1. O vacancy with added NH near the interface of SiO2 on the polar faces of 4H-SiC (model 3), 0.8 Å into the amorphous SiO2 from interface 1, the Si face, (0001), of 4H-SiC against SiO2: TASK (remark: one site in one model; one charge is only metastable; the passivant doesn't stay bonded at the defect; includes a wider rearrangement of the stack; its rebonding leaves an atom further out short of a bond; the same calculation in HSE06 missed its lab check) transition level above valence band of 4H-SiC (+2/+1) -0.83 eV, transition level above valence band of 4H-SiC (+2/0) -1.03 eV